DFT results

compound  symmetry  case  functional  remark  formation energy E$_{f}$ [eV]
HfWO$_{5}$  Pm  neutral H$_{i}$, -1% biaxial strain in the (001) plane of the ordered structure, 28-atom supercell, referenced to the pure elements  PET-OMAD-S (machine-learned potential)  -  -1.40
ordered Cs$_{0.5}$Li$_{0.5}$Br  P4/nmm  neutral V$_{Li}$, 32-atom cell, chemical potentials of the pure elements  RPBE  doubtful: it includes the strain energy of another functional's geometry  3.83
In2GaAlN4  P3m1  neutral N vacancy (next to 3 Al and 1 Ga), 32-atom cell, from the pure elements  r²SCAN  doubtful: it includes the strain energy of another functional's geometry  4.61
MgZnO2  R-3m  neutral Zn vacancy, 28-atom cell, from the pure elements  PBEsol+D3(BJ)  -  5.80
ordered InGa$_{0.5}$Al$_{0.5}$O$_{3}$  P$\bar{6}$m2  neutral V$_{O}$ (next to 1 Ga and 3 In), 30-atom cell, chemical potentials of the pure elements  GGA-PBEsol  doubtful: it includes the strain energy of another functional's geometry  4.36
WSSe  -  neutral V$_{S}$ in a sheet, 36-atom cell, chemical potentials of the pure elements  SevenNet-l3i5 (machine-learned potential)  -  2.59
ordered Ga$_{0.5}$Al$_{0.5}$P$_{0.5}$As$_{0.5}$  R3m  neutral As$_{Al}$, 28-atom cell, chemical potentials of the pure elements  DFT-LDA  doubtful: it includes the strain energy of another functional's geometry  2.62
Hf$_{2}$CoAuSn$_{2}$  R3m  neutral V$_{Hf}$ (4-fold site), 24-atom cell, chemical potentials of the pure elements  GGA-PBE  doubtful: it includes the strain energy of another functional's geometry  3.32
Ba$_{3}$TaTi$_{2}$O$_{9}$  P4/mmm  neutral Ti$_{i}$, 30-atom cell, chemical potentials of the pure elements  GGA-PBE  doubtful  5.39
Fe$_{6}$GaBi  P$\bar{6}$m2  neutral V$_{Fe}$ (site 2 of 2), 24-atom cell, chemical potentials of the pure elements  r²SCAN  doubtful: it includes the strain energy of another functional's geometry  0.19
Mo6SnS8  R-3  neutral S vacancy (3-fold site), 30-atom cell, from the pure elements  r²SCAN  doubtful: it includes the strain energy of another functional's geometry  2.83